Q: What does r²SCAN+rVV10 give for C$_{18}$H$_{17}$Cl$_2$NO$_5$ in No. 1?
A: The bulk modulus B is 12 GPa.

Q: What does r²SCAN give for Sn$_2$MgO$_3$ in No. 62?
A: The bulk modulus B is 53 GPa.

Task: estimate the r²SCAN result for NbIn2 in P4/mmm.
Answer: bulk modulus B 100 GPa

Q: What does r²SCAN give for Ag$_5$La$_4$Ba in No. 123?
A: The bulk modulus B is 47 GPa.

Q: What does r²SCAN+U give for PdNiMgF$_6$ in No. 102?
A: The bulk modulus B is 109 GPa.

Q: What does r²SCAN+rVV10 give for FeS$_2$C$_2$N$_2$ in No. 12?
A: The bulk modulus B is 26 GPa.

Task: estimate the r²SCAN+U result for CoDy2BaO5 in Immm, #71.
Answer: bulk modulus B 145 GPa

Q: What does r²SCAN give for Sn2MnY6S14 in P3, #143?
A: The bulk modulus B is 64 GPa.

Q: What does r²SCAN give for RhTi$_6$Ge$_2$ in No. 189?
A: The bulk modulus B is 137 GPa.

Task: estimate the r²SCAN result for SnSrS$_3$ in No. 62.
Answer: bulk modulus B 56 GPa

Q: What does r²SCAN give for Pt$_3$YSi in No. 99?
A: The bulk modulus B is 175 GPa.

Task: estimate the r²SCAN+rVV10 result for BaGeSe$_2$ in No. 26.
Answer: bulk modulus B 39 GPa

Task: estimate the r²SCAN result for NbScB$_4$ in No. 191.
Answer: bulk modulus B 244 GPa

Q: What does r²SCAN give for perovskite-type Rh3ErB?
A: The bulk modulus B is 200 GPa.

Task: estimate the r²SCAN result for Mg2CuZn in Cmcm.
Answer: bulk modulus B 68 GPa

Q: What does r²SCAN give for CuIrZr$_2$ in No. 26?
A: The bulk modulus B is 154 GPa.

Q: What does r²SCAN give for MnCo$_4$S$_8$ in No. 12?
A: The bulk modulus B is 71 GPa.

Task: estimate the r²SCAN result for ZrCa$_6$S$_8$ in No. 225.
Answer: bulk modulus B 55 GPa

Q: What does r²SCAN give for Zn$_2$MgBaSi$_2$ in No. 164?
A: The bulk modulus B is 58 GPa.

Q: What does r²SCAN give for Fe$_6$Si in No. 166?
A: The bulk modulus B is 164 GPa.

Task: estimate the r²SCAN result for WTiZnBa$_3$O$_9$ in No. 186.
Answer: bulk modulus B 123 GPa

Task: estimate the r²SCAN result for RhGeRuO$_6$ in No. 102.
Answer: bulk modulus B 263 GPa

Q: What does r²SCAN give for Rh$_3$TiHf$_2$ in No. 71?
A: The bulk modulus B is 193 GPa.

Task: estimate the r²SCAN result for Tm5Pd2In4 in Pbam.
Answer: bulk modulus B 77 GPa

Q: What does r²SCAN give for Pt$_9$MoMg$_2$ in No. 123?
A: The bulk modulus B is 228 GPa.

Q: What does r²SCAN+rVV10 give for BiLaSr in No. 139?
A: The bulk modulus B is 36 GPa.

Q: What does r²SCAN give for Cu$_3$Si in No. 59?
A: The bulk modulus B is 164 GPa.

Task: estimate the r²SCAN+rVV10 result for C$_{34}$H$_{18}$O$_{20}$Sr$_5$ in No. 2.
Answer: bulk modulus B 24 GPa

Q: What does r²SCAN+U give for CrAlLi$_2$O$_4$ in No. 10?
A: The bulk modulus B is 148 GPa.

Q: What does r²SCAN give for Pd$_8$Si$_2$P in No. 12?
A: The bulk modulus B is 179 GPa.

Task: estimate the r²SCAN result for AgPtSc$_2$ in No. 225.
Answer: bulk modulus B 121 GPa

Q: What does r²SCAN give for Ti$_4$HfN$_6$ in No. 63?
A: The bulk modulus B is 267 GPa.